{"compound": "Ga2Al2SnO8", "space_group": "C2/m", "system": "P substituting for O (next to 2 Al and 1 Sn), 6.25% P", "method": "HSE06@PBE", "remark": "doubtful", "net spin magnetic moment per cell [μ_B]": 1}
{"compound": "L10 FeNi", "space_group": "#123", "method": "DFT (PBEsol)", "DOS within ~0.4 eV of E_F [states/eV per atom]": 0.800, "DOS spin polarization near E_F [%]": -24.88, "largest on-site spin moment [μ_B]": 2.542, "experimental value": "Fe0.5Ni0.5 (alloy, Fm-3m): ordered moment 2.54 μB (single crystal, for Fe, 300 K, disordered, neutron scattering)"}
{"compound": "HfZr3O8 (hafnium zirconium oxide)", "space_group": "#25", "system": "neutral V_O defect (site 5 of 6), relative to the pure elements, supercell of 24 atoms", "method": "SevenNet-0 (machine-learned potential)", "energy of formation [eV]": 6.25}
{"compound": "BrRe3Se2Te2", "space_group": "#2", "method": "PBE+D3(BJ)", "E_f [eV atom⁻¹]": -0.30}
{"compound": "C3Cd2MgN6", "space_group": "#12", "system": "(010) facet, slab thickness = 5.2 Å", "method": "HSE06@PBE", "calculated lowest direct band-gap energy E_dir [eV]": 3.422}
{"compound": "Cd3Hg3Se2Te4", "space_group": "#156", "system": "Ga_Cd defect (next to 3 Se and 1 Te), substituted fraction x = 1/9", "method": "DFT (PBEsol)", "remark": "doubtful: the moment doesn't fit the electron count, so bands are partly filled on this k-mesh", "net spin magnetic moment per cell [μ_B]": 0.555, "largest on-site spin moment [μ_B]": 0.087}
{"compound": "wurtzite indium antimonide", "space_group": "#186", "system": "(11-20) facet, slab thickness = 7.0 Å", "method": "DFT (LDA)", "E_vac − E_CBM [eV]": 4.39, "experimental value": "InSb (zincblende, F-43m): electron affinity 4.59 eV (298 K)"}
{"compound": "Ni2Cu3 intermetallic", "space_group": "#12", "method": "PET-OMat-S (machine-learned potential)", "E_f [eV atom⁻¹]": 0.02}